Simulation summary

Formula & System & Theory & Remark & Smallest-magnitude principal value of the ⁶⁹Ga hyperfine tensor [MHz] & ⁶⁹Ga principal hyperfine coupling constant (second largest in magnitude) [MHz] & ⁶⁹Ga A-tensor eigenvalue of largest magnitude [MHz] \\
\hline
alpha-gallium nitride & Zn–Cd complex ($\mathrm{Zn_{Ga}}$–$\mathrm{Cd_{Ga}}$), charge -1, spin 1/2, about C1 symmetry, nucleus: Ga with 4 N at 1.91 to 1.95 Å, 1.91 Å from the atom with the most spin & HSE06 & the isotropic part lacks core polarization & -85.7 & -87.1 & -90.6 \\